crystal; space group; case; method; remark; result
rutile TiO₂ with 1 Bi_Ti and 1 H_i per 16-f.u. cell; -; minimum-energy configuration among those examined, no residual stress, sp. gr. P1, rutile parent-cell axes (a ≤ b); DFT-PBEsol; "the same calculation in PBEsol on the r2SCAN+rVV10 structure missed its lab check; the rutile cell can't hold a distortion that may lower it"; "optical permittivity along a 7.13; optical permittivity along b 7.17; optical permittivity along c 8.44"
amorphous In-Ga oxide (In:Ga = 1:5); -; "O atom (neighbours Ga at 1.87 Å (which has 4 O), Ga at 1.91 Å (3 O), In at 2.20 Å (6 O); 1.95 Å from the defect) at an O vacancy holding one H (charge -1; as H on metal; the missing O was bonded to 3 Ga; nearest metals Ga at 1.6 Å, Ga at 1.8 Å, Ga at 2.5 Å, Ga at 3.4 Å and Ga at 3.6 Å)"; DFT-r2SCAN; "not checked against measurements; a learned potential made the glass; metals trap two of the electrons, and in HSE06 such forms are almost never as stable as charge +1; without the cell's charged background, about 0.2 eV higher per unit of positive charge; with the core hole its sign may differ"; "initial-state O 1s binding-energy shift (relative to its element's mean in the defect-free film) -0.67 eV; initial-state O 1s binding-energy shift (relative to the same atom without the defect) -0.66 eV"
ordered Hf₀.₅Zr₀.₅O₂; Pc; W–H complex (W_Hf–Hᵢ), net spin moment: 1 μB for charge -2, 0 μB for charge -3, metastable defect configuration for charge -3; DD-r2SCAN + one-dimensional multiphonon theory with HSE06 coupling; such values missed their lab check badly, and real capture can be far faster; direct multiphonon capture cross-section at 300 K (electron capture at charge -2) 9.7e-19 cm²
RuH₂(PF₃)₄ on CsCl-structured RuSi(110), mixed Ru/Si termination; -; -; r2SCAN+rVV10//rev-vdW-DF2; the same calculation in rev-vdW-DF2 missed its lab check on binding energies; harmonic free energy of adsorption at 10 Pa (200 °C) 0.29 eV
amorphous In-Zn oxide (In:Zn = 5:1); -; "O atom (bonded to 3 In and 1 Zn; 2.99 Å from the defect) at an O vacancy holding one H (charge +1; as H on metal; the missing O was bonded to 4 In; nearest metals In at 2.0 Å, In at 2.4 Å, In at 2.5 Å, In at 2.7 Å and Zn at 3.1 Å)"; LAK on r2SCAN geometries; "such values missed their lab check; a learned potential made the glass"; quadrupole coupling C_Q of ¹⁷O 1.96 MHz
OH/Si(111) at 1 ML coverage (one OH atop each surface Si); -; "band of the Hf-Cl stretch of Cl bonded to Hf (mixed with the motion of the slab's own bonds; 2 modes per cell) at the reacting site after the step O-H* + HfCl4 → O-HfCl3* + HCl, simulation cell of 1.2 nm²"; r2SCAN+rVV10; "an idealized termination; the product may have lower forms"; "mean length of the stretching bonds 2.361 Å; Cartesian force constant between the bond's two atoms (along the bond) 11.4 eV/Å²"
Y in place of Hf at the 180° domain wall on (010) in polar orthorhombic (Pca21) Hf0.5Zr0.5O2; -; with the tetragonal pattern kept and the polar layers in register, cations ordered in planes that alternate along c, at -1% biaxial strain across the polar axis, charge -1, defect at (0, 0, 0) of the non-polar parent's cell, one defect per 53 Å² of wall; HSE06 on r2SCAN+rVV10 geometries; "not checked against measurements; uncorrected for its images' field, which can attract the wall"; size of its energy difference between the two domains 0.001 eV
monoclinic (P21/c) ZrO2 with Tb on 18.8% of the cation sites and compensating vacancies on 4.69% of the O sites; -; stress-free, one quasi-random Zr26Tb6O61 cell; DFT-PBEsol; not checked against measurements; mean optical permittivity 5.04
ditantalum nitride; P3̄m1; freestanding 1.87-nm-thick (011̄1)-oriented thin film, atomic layers: 24, termination: Ta on N (both surfaces), as-cut outer layer spacing: 0.18 Å; PBEsol on rescaled r2SCAN geometries; this method missed its lab check on elements' work functions; work function 3.92 eV
hafnium oxide; Pca2₁; Ti–vacancy complex (Ti_Hf–V_O), charge -2, spin 1, on the O site with 4 Hf at a mean 2.18 Å, about C1 symmetry, nucleus: Ti with 6 O at 2.19 to 2.36 Å, part of the defect and with the most spin; PBEsol on HSE06 geometries; "transition-metal guests' couplings missed their lab check; much of the isotropic part may be the PAW potential's error; the electron may be partly the host's own; the orbital term is left out, and may be large"; isotropic ⁴⁷Ti hyperfine coupling a 22.0 MHz
alpha-alumina; -; Cl–Y complex (Cl_O–Y_Al), 0 charge state, S = 1/2, symmetry close to C1; r2SCAN on HSE06 geometries; this charge is never the stable one; "net spin on all the Al atoms 0.14 electrons; net spin on all the Cl atoms 0.08 electrons; net spin on all the O atoms 0.34 electrons; net spin on all the Y atoms 0.43 electrons"
gaseous Sc(NMe2)3⁺; -; doublet, cation of: tris(dimethylamido)scandium; ωB97X-D3(BJ); -; "shortest Sc-N distance (center to ligand) 1.928 Å; longest Sc-N distance (center to ligand) 2.258 Å; smallest N-Sc-N angle 108 degrees; largest N-Sc-N angle 121 degrees"
hexagonal lanthanum oxide; -; Hf–Hf complex (Hf_La–Hf_La), charge -1, spin 1/2, about C1 symmetry, nucleus: O with 4 La at 2.32 to 2.39 Å, 4.5 Å from the atom with the most spin; DD-PBE0 on HSE06 geometries; "this charge is never the stable one; the cell is far too small for this state"; "isotropic ¹⁷O hyperfine coupling a -2.29 MHz; axial ¹⁷O hyperfine coupling b (A∥ = a + 2b) -3.67 MHz; quadrupole coupling eQVzz/h of ¹⁷O 0.84 MHz; net spin on the atom (in its Voronoi cell) 0.069 electrons"
MoO₂Cl on Si-precovered (17.7 nm⁻²), Si-terminated Mo₃Si(110); -; A = 1.35 nm²; optB88-vdW//rev-vdW-DF2; "the same calculation in rev-vdW-DF2 missed its lab check on clean surfaces; the search may have missed a lower arrangement of the layer"; adsorption energy (negative if bound) -3.58 eV
amorphous oxide with a metal composition of In:Ga:Zn = 4:2:3; -; "15 O atoms (those within 4 Å of the defect) at an O vacancy holding one H (charge -1; as H on metal; the missing O was bonded to 2 In and 2 Zn; nearest metals In at 1.7 Å, In at 2.1 Å, Zn at 2.3 Å, Zn at 2.3 Å and In at 3.2 Å)"; DFT-r2SCAN; "not checked against measurements; a learned potential made the glass; metals trap two of the electrons, and in HSE06 such forms are almost never as stable as charge +1; without the cell's charged background, about 0.2 eV higher per unit of positive charge"; mean initial-state O 1s binding-energy shift (relative to the same atoms without the defect) -0.13 eV
gaseous LaCp2; -; name: bis(cyclopentadienyl)lanthanum; G0W0@ωB97X-D3(BJ)//ωB97X-D3(BJ); not checked against measurements; "binding energy of occupied level 7 (counted from the highest, with levels of like energy grouped) 12.9 eV; binding energy of occupied level 8 (counted from the highest, with levels of like energy grouped) 13.2 eV; binding energy of occupied level 9 (counted from the highest, with levels of like energy grouped) 17.0 eV; binding energy of occupied level 10 (counted from the highest, with levels of like energy grouped) 17.5 eV; binding energy of occupied level 11 (counted from the highest, with levels of like energy grouped) 21.8 eV; binding energy of occupied level 12 (counted from the highest, with levels of like energy grouped) 23.5 eV"
m-zirconia; -; Cl-for-O substitution (Cl_O), charge +3, on the O site with 3 Zr at 2.05 to 2.16 Å, atom: O with 1 Cl at 1.80 Å and 3 Zr at 2.21 to 2.39 Å, 1.8 Å from the defect; PBEsol ΔSCF on r2SCAN geometries; "such values missed their lab check; metastable, as the same atoms form a lower defect"; "core-level O 1s binding-energy shift (relative to the same site in the perfect crystal) 1.94 eV; core-level O 1s binding-energy shift (relative to the mean over O's sites in the perfect crystal) 1.71 eV"
hexacoordinate site on the (100) face of ScF₃; -; reaction Sc* + F* + HBr(g) → ScBr* + HF(g) at a top Sc atom (originally bonded to 6 F), cell area 1.62 nm²; ωB97M-V//r2SCAN+rVV10; not checked against measurements; reaction energy of the ligand's uptake -0.09 eV
inward diffusion of N on Mo/Si-terminated MoSi₂ (110) (tetragonal); -; 5 N adatoms per cell (9.3 per nm²), the least tightly bound one going from its lowest-energy absorbed state up to 2.15 Å deep to the lowest-energy one 2.15–4.3 Å deep, the rest staying on the surface; r2SCAN+rVV10 + harmonic transition-state theory on rescaled rev-vdW-DF2 geometries and vibrations; "not checked against measurements; the layer reconstructs the surface, and other reconstructions may be lower; a whole plane shifted sideways, so it may depend on the slab's size"; "log10 of the rate constant in s⁻¹ (200 °C) -29.5; log10 of the rate constant in s⁻¹ (300 °C) -22.0; log10 of the rate constant in s⁻¹ (400 °C) -16.8"
gas-phase reaction Ru(cyclo[CHCHCHCHN])(EtCp) + Si(NH2)4 → Ru(cyclo[CHCHCHCHN])(NH2) + Si(NH2)3(cyclo[C(CH2CH3)CHCHCHCH]); -; "second reactant: a molecular model of an amino group; surface modeled: silicon nitride"; ωB97X-D3(BJ); -; "Ru-N distance (new bond in the first product) 1.89 Å; Ru-N Mayer bond order (new bond in the first product) 0.96; Hirshfeld charge on the Ru in the first product 0.36 e; Si-C distance (new bond in the second product) 1.92 Å; Si-C Mayer bond order (new bond in the second product) 0.85; Hirshfeld charge on the Si in the second product 0.45 e"
(110) surface of MgF₂; -; reaction Mg(NH2)2* → Mg vacancy + Mg(NH2)2(g) at a top Mg atom (originally bonded to 5 F), cell area 1.58 nm²; r2SCAN+rVV10; "not checked against measurements; a state may be metastable"; desorption energy of the etch product 5.22 eV
second transition state in the aqueous cleavage of the Sn-O bond of Sn(CH3)(OH)2-OSn(OH)2CH3 (a cluster model of a tin-oxo resist) by H2O2 (keeping its O-O bond); -; "3 further explicit waters, etchant at 1 mol/L, a path on which the metal first binds the new group; at this point: H transfer"; ωB97M-V/SMD//B3LYP-D4; -; "Sn-O Wiberg bond order (bond to the leaving group) 0.52; intrinsic atomic orbital charge on the central Sn 1.84 e; intrinsic atomic orbital charge on the leaving O -0.85 e"
second transition state in the aqueous cleavage of the Ti-O bond of TiF3-OSi(OH)3 (a cluster model of a silicate of Ti) by HF2⁻; -; "3 further explicit waters, etchant at 1 mol/L, a path on which the metal first binds the new group; at this point: Ti-F forms"; ωB97M-V/SMD//B3LYP-D4; -; "Ti-O Wiberg bond order (bond to the leaving group) 0.93; intrinsic atomic orbital charge on the central Ti 1.65 e; intrinsic atomic orbital charge on the leaving O -0.89 e; Ti-F Wiberg bond order (forming bond) 0.05"
Ga-Zn-O in the amorphous phase (Ga:Zn at. ratio 5:1); -; "O atom (bonded to 2 Ga and 1 Zn; 3.36 Å from the defect) at interstitial H (charge +1; as a hydroxyl; nearest metals Ga at 2.3 Å, Zn at 2.3 Å, Ga at 2.7 Å, Ga at 3.0 Å and Ga at 3.6 Å)"; LAK on r2SCAN geometries; "such values missed their lab check; a learned potential made the glass"; quadrupole coupling C_Q of ¹⁷O 5.78 MHz
4H-SiC; P63mc; Li on C's site, 4H polytype, quasi-cubic (k) C site, charge +1, Li relaxed off the site, like an interstitial beside a vacancy, no free-carrier scattering, 1e20 defects/cm³, 300 K, relaxation-time approximation; r2SCAN + T-matrix and Boltzmann transport; "this method missed its lab check on dopants that give free carriers; the defect's scattering is probably a little low"; "phonon frequency (below which 50% of the heat is carried) 2.4 THz; phonon mean free path (below which 50% of the heat is carried) 2000 nm"
In-Zn-O in the amorphous phase (In:Zn at. ratio 2:1); -; O atom (neighbours Zn at 2.02 Å (which has 4 O), In at 2.10 Å (5 O), In at 2.14 Å (4 O), In at 2.19 Å (6 O)), defect-free, melt-quenched sample 6; DFT-r2SCAN; "not checked against measurements; a learned potential made the glass"; initial-state O 1s binding-energy shift (relative to its element's mean in the defect-free film) 0.41 eV
amorphous In-Ga-Zn oxide (In:Ga:Zn = 1:4:1); -; "O atom (bonded to 2 Ga and 1 Zn; 3.91 Å from the defect) at interstitial H (charge +1; as a hydroxyl; nearest metals Ga at 2.4 Å, Ga at 2.4 Å, Ga at 2.7 Å, In at 3.1 Å and Ga at 3.1 Å)"; DFT-r2SCAN; "not checked against measurements; a learned potential made the glass; without the cell's charged background, about 0.2 eV higher per unit of positive charge; with the core hole its sign may differ"; "initial-state O 1s binding-energy shift (relative to its element's mean in the defect-free film) -0.33 eV; initial-state O 1s binding-energy shift (relative to the same atom without the defect) 0.18 eV"
gas-phase metathesis (C5H5)2WH2 + SiCl₄ → (C5H5)2WHCl + SiHCl₃; -; -; PW6B95-D3(BJ)//ωB97X-D3(BJ); not checked against measurements; activation enthalpy at 298 K (from separated reactants, singlet path) 132.9 kJ/mol
Si dangling bond with two Si and one O back bonds near the Si(001)/Al₂O₃ interface; -; 0.6 Å into the Si from interface 2, the lower (001) face of Si against Al2O3, total charge 0, reaction: Si• + HCl → Si-Cl + H; LC-ωPBE; "one path at one site in one model; the released atom ends up bonded, not free; an end point may not be fully relaxed; not checked against measurements"; reaction energy (final less initial state) -1.38 eV
GaAlSb2; P-4m2; Bi on Al's site, an ordered alloy; r2SCAN+rVV10 with HSE06 band edges; -; lowest stable charge 0.00 e
B3-type GaN with cation-site occupancies of 4.17% Sr and 4.17% Hf; -; no applied stress, one SQS realization with cell contents Ga₄₄Sr₂Hf₂N₄₈; r2SCAN+rVV10; not checked against measurements; energy relative to the wurtzite phase 37.5 meV per formula unit
α-AlF3(11-20); -; ligand transfer F* + Hacac → acac* + HF, which hands acac to a top Al atom (originally bonded to 5 F), 1.39 nm² cell; r2SCAN+rVV10; -; zero-point correction to the adsorption energy before reaction 0.02 eV